PbSn3SeS3 (No. 123) by vdW-DF2 (remark: doubtful: the cell and its end members may not have kept one structure) -> enthalpy of mixing ΔH_mix from the Pm-3m end members Sn3PbSe4 and Sn3PbS4 11.47 meV atom⁻¹